the reaction Ru(EtCp)(dmpd)* → Ru(dmpd)* + (EtCp)* on Ru(10-15) precovered with 5.9 O per nm², 1.69 nm² cell, dmpd: 2,4-dimethylpentadienyl by r²SCAN+rVV10//rev-vdW-DF2 (remark: the same calculation in rev-vdW-DF2 missed its lab check on clean surfaces' barriers; the layer rearranges into a higher form than its reference, and a lower one may exist; the barrier may be far too high, as the path may not begin at the reactant's lowest pose; the search may have missed a lower arrangement of the layer) → barrier height from the adsorbed reactant to the transition state 2.63 eV
reaction Ir(C2H4)2(acac)* → Ir(CH3C(O)CC(CH3)O)(C2H4)2* + H* on Ir(211) precovered with 4.4 Al per nm², 1.82 nm² cell, acac: acetylacetonate by optB88-vdW//rev-vdW-DF2 (remark: the same calculation in rev-vdW-DF2 missed its lab check on clean surfaces' barriers; an adsorbed state may be short-lived; the barrier may be far too high, as the path may not begin at the reactant's lowest pose) → barrier height from the adsorbed reactant to the transition state 0.55 eV
reaction Co(iPr-dad)2* → Co(CH3CH(CH3)NCHCNCH(CH3)CH3)(iPr-dad)* + H* on Si-terminated CoSi2(111) precovered with 16.1 Si per nm², 1.49 nm² cell, iPr-dad: 1,4-diisopropyl-1,4-diazabutadiene by optB88-vdW//rev-vdW-DF2 (remark: the same calculation in rev-vdW-DF2 missed its lab check on clean surfaces' barriers; the barrier may be too high, as the path starts above the reactants' lowest state) → barrier height from the adsorbed reactant to the transition state 1.10 eV, transition-state level on the energy profile, with the gas-phase reactant as zero -0.70 eV
formation of SiCl3* and Cl* from SiCl4* on the Ni/Si-terminated NiSi(111) slab with Ni preadsorbed at an areal density of 7.8 nm⁻², 1.16 nm² cell by RPBE//rev-vdW-DF2 (remark: DFT didn't follow the whole path; the reactant is unbound in this method, so this means little) → barrier height from the adsorbed reactant to the transition state 0.19 eV